First-principles data

ωB97M-V without VV10//ωB97X-D3(BJ) run on gaseous SnMe3(NMe2), name: (dimethylamido)trimethyltin finished: magnitude of the dipole moment = 0.95 D
r²SCAN run on wurtzite GaN (space group P6₃mc), S_N–V_Ga complex, charge -2 finished: Ga Bader charge (mean of 2 atoms, 3.8 Å from defect centre) = 1.61 e